First-principles data

When CsI$_{3}$ (001) (space group Pnma) (10.5 Å slab) is calculated with PW91 (remark: doubtful: it includes the strain energy of another functional's geometry), the E$_{surf}$ is 0.07 J m-2.